Compound & Space group & Theory & Result \\
\hline
Cu$_{6}$BaTe$_{6}$Se & P2 & r²SCAN & elastic constant (C46) -1.2 GPa \\
ordered Mg$_{0.7}$Zn$_{0.3}$ & P6$_{3}$mc & r²SCAN & interband ε2 (0.5 eV) 193; interband ε2 (0.75 eV) 107; interband ε2 (1 eV) 81; interband ε2 (1.25 eV) 54; interband ε2 (1.5 eV) 35; interband ε2 (2 eV) 18 \\